Computed values

Crystal & Case & Theory & Remark & Result \\
\hline
Si(001)-(2×1) slab with the remaining surface sites passivated by hydrogen & band of the bend of SiH bonded to B and two Si (mixed with the rock of BH2 bonded to Ge and Si; one mode per cell) at the reacting site after the step BH3(g) → BH2* + H* (at the two atoms of one dimer (bare Si and bare Ge)), 2.4 nm² cell & r²SCAN+rVV10 & the product may have lower forms & harmonic frequency 633 cm^-1; harmonic wavenumber with deuterium substituted for hydrogen 490 cm^-1 \\
α-cristobalite SiO2(101) surface with 4.9 single silanol groups per nm² & band of the symmetric C-H stretch of CH3 bonded to Si (2 modes per cell) at the reacting site after the step O-H* + SiMe2(NMe2)2 → O-SiMe2(NMe2)* + HNMe2, 1.6 nm² cell & PBEsol & such values missed their lab check in r2SCAN+rVV10; the product may have lower forms & intensity-weighted average harmonic wavenumber 2951 cm^-1 \\